Computed values

## AuAlGa (F-43m)
DFT (r2SCAN) results
atomic volume: 18.3 Å3/atom